First-principles data

TiTeHI (R3m); LDA; formation energy -0.83 eV/atom
Al2CuNi4Zn (Cmmm); HSE06; formation energy -0.44 eV/atom
Ga2AlB3N2P4 (Cm); PET-MAD-S 1.6 (machine-learned potential); formation energy -0.40 eV/atom
YGaAl2 (P4/mmm); LDA; formation energy -0.51 eV/atom
ZrNbCN (Pmma); PET-OMat-S (machine-learned potential); formation energy -1.07 eV/atom
CaMg2PdPt (Cmcm); r²SCAN+rVV10; formation energy -0.67 eV/atom
Al4CuRh5 (P4/mmm); PBEsol; formation energy -0.88 eV/atom
Hf2PtSe3STe2 (Cm); rVV10; formation energy -0.82 eV/atom
GeNO2Sc (Imma); MACE-MPA-0+D3(BJ) (machine-learned potential); formation energy -1.89 eV/atom
Al5P4As (I-4m2); r²SCAN; formation energy -0.72 eV/atom
AgIn2Zn (Pm); HSE06; formation energy 0.01 eV/atom
MgCdS2 (R-3m); r²SCAN+D3(BJ); formation energy -0.97 eV/atom
RhTiZn (P4mm); r²SCAN+rVV10; formation energy -0.58 eV/atom
Al2B2SbAs3 (Cm); HSE06; formation energy -0.01 eV/atom
Au7Cu (Fm-3m); PET-OMat-S (machine-learned potential); formation energy 0.00 eV/atom
In2N5Sc3 (C2/m); PBEsol; formation energy -1.13 eV/atom
Te4Zr3 (R-3m); PET-OMat-S (machine-learned potential) (remark: doubtful: it includes the strain energy of another functional's geometry); formation energy -0.69 eV/atom
rocksalt GaN (Fm-3m); PBEsol; formation energy -0.16 eV/atom; vs lab value: GaN (P63mc): formation enthalpy = -0.817 eV/atom (standard heat of formation extracted from N2 equilibrium pressure curve, equilibrium N2 pressure)
Al4PSb3 (P-4m2); PET-OMat-S+D3(BJ) (machine-learned potential); formation energy -0.14 eV/atom
In3Nb (I4/mmm); HSE06; formation energy -0.02 eV/atom
Al2Ga2InN5 (R3m); HSE06; formation energy -0.72 eV/atom
LuNbAl4 (F-43m); optB88-vdW; formation energy -0.40 eV/atom
AsGa4N2Sb (Pmm2); r²SCAN; formation energy -0.05 eV/atom
CaPdGe (P63/mmc); r²SCAN; formation energy -0.75 eV/atom